First-principles data

We ran RPBE//rev-vdW-DF2 on the reaction AlCl* + H* → Al* + HCl* on Al-terminated D023-ZrAl3(110) (remark: only an estimate, as no saddle converged) and found that its activation energy E_a (reference: reactants adsorbed separately) is 1.92 eV.
We ran LAK on r²SCAN geometries on a Ga atom (bonded to 5 O; 3.96 Å from the defect) at interstitial H (charge -1; as a hydroxyl; nearest metals Ga at 2.4 Å, Ga at 2.6 Å, Ga at 2.6 Å, In at 2.7 Å and In at 3.4 Å) in amorphous In-Ga mixed oxide with a molar In-to-Ga ratio of 1:1 (remark: such values missed their lab check; a learned potential made the glass; metals trap two of the electrons, and in HSE06 such forms are almost never as stable as charge +1) and found that its ⁷¹Ga quadrupole coupling C_Q (eQV_zz/h) is 15.8 MHz.